Simulation summary

crystal & case & method & remark & log10(rate on Ru(0001) / rate on hydroxylated SiC) at 150 °C & log10(rate on Ru(0001) / rate on hydroxylated SiC) at 250 °C & log10(rate on Ru(0001) / rate on hydroxylated SiC) at 350 °C \\
\hline
bare Ru(0001) versus 4H-SiC(0001), with one OH on each top Si atom & initial uptake of tricarbonyl(trimethylenemethane)ruthenium after the inhibitor aniline (100 Pa; a full layer wherever it stays), precursor supplied at 10 Pa & transition-state theory on optB88-vdW//r²SCAN+rVV10 (no better than guessing on published processes) & r2SCAN+rVV10 missed its lab check on sticking probabilities; first steps on ideal surfaces, not a film's selectivity; this approach missed its lab check on selectivity; uptake on Ru(0001) may be too high; uptake on hydroxylated SiC may be too high & 18.7 & 15.8 & 13.9 \\